Calculated properties

monoclinic MgCaTe2O8 (P2/c) by r2SCAN+rVV10 → ρ 4.97 g/cc, energy relative to competing phases 45 meV atom⁻¹, cohesive energy (E_coh) 4.54 eV per atom
orthorhombic hafnium tantalum nitride (Hf3TaN2) (Cmcm) by r2SCAN → ρ 13.91 g/cc, energy relative to competing phases 102 meV atom⁻¹, cohesive energy (E_coh) 7.34 eV per atom, density of states at the Fermi level 0.34 per eV per atom
orthorhombic intermetallic Sc2Ni2Tl (Cmmm) by r2SCAN → ρ 7.79 g/cc, energy relative to competing phases 4 meV atom⁻¹, cohesive energy (E_coh) 4.33 eV per atom, density of states at the Fermi level 0.56 per eV per atom
cubic CoAsS (cobalt arsenide sulfide) (P213) by r2SCAN+rVV10 → ρ 6.48 g/cc, energy relative to competing phases 6 meV atom⁻¹, cohesive energy (E_coh) 4.21 eV per atom; vs experiment: density = 6330 kg/m³ (cobaltite)
cubic lanthanum yttrium oxide (La3YO) (Pm-3m) by r2SCAN+rVV10 → ρ 6.29 g/cc, energy relative to competing phases 56 meV atom⁻¹, cohesive energy (E_coh) 5.23 eV per atom, density of states at the Fermi level 0.72 per eV per atom
orthorhombic scandium palladium silicide (Sc3PdSi3) (Pnma) by r2SCAN → ρ 4.45 g/cc, energy relative to competing phases -17 meV atom⁻¹, cohesive energy (E_coh) 5.26 eV per atom, density of states at the Fermi level 0.50 per eV per atom
orthorhombic magnesium palladium silicide (Mg2Pd2Si) (Immm) by r2SCAN → ρ 5.67 g/cc, energy relative to competing phases 59 meV atom⁻¹, cohesive energy (E_coh) 3.84 eV per atom, density of states at the Fermi level 0.30 per eV per atom
orthorhombic intermetallic Ca5Ga2Bi6 (Pbam) by r2SCAN+rVV10 → ρ 6.72 g/cc, energy relative to competing phases -5 meV atom⁻¹, cohesive energy (E_coh) 3.24 eV per atom, density of states at the Fermi level 0.16 per eV per atom
CaB2C6 (Cccm) by r2SCAN → ρ 2.14 g/cc, cohesive energy (E_coh) 6.90 eV per atom, density of states at the Fermi level 0.003 per eV per atom
Ba(ClO3)2·H2O (C2/c) by r2SCAN+rVV10 → ρ 3.34 g/cc, energy relative to competing phases 83 meV atom⁻¹, cohesive energy (E_coh) 3.44 eV per atom; vs experiment: density = 3.18 g/cm³ (293 K)
Zr2Rh3Pd3 (Pmmm) by r2SCAN → ρ 10.78 g/cc, energy relative to competing phases 41 meV atom⁻¹, cohesive energy (E_coh) 5.74 eV per atom, density of states at the Fermi level 0.77 per eV per atom
rhombohedral yttrium indium telluride (YIn2Te4) (R-3m) by r2SCAN+rVV10 → ρ 5.49 g/cc, energy relative to competing phases 92 meV atom⁻¹, cohesive energy (E_coh) 3.59 eV per atom, density of states at the Fermi level 0.48 per eV per atom
trigonal Rh28B12S (P3m1), spin polarization neglected by r2SCAN → ρ 10.53 g/cc, cohesive energy (E_coh) 5.82 eV per atom, density of states at the Fermi level 1.056 per eV per atom
La3Ni6Ga2 (Im-3m) by r2SCAN → ρ 8.06 g/cc, energy relative to competing phases 55 meV atom⁻¹, cohesive energy (E_coh) 4.52 eV per atom, density of states at the Fermi level 0.65 per eV per atom
monoclinic copper magnesium nickel oxide (Cu15Mg8NiO32) (C2/m) by r2SCAN+U → ρ 4.62 g/cc
rhombohedral Bi2GeTe4 (R-3m) by r2SCAN → ρ 7.06 g/cc, energy relative to competing phases 35 meV atom⁻¹, cohesive energy (E_coh) 2.69 eV per atom; vs experiment: density = 7.512 g/cm³ (trigonal, calculated from X-ray cell)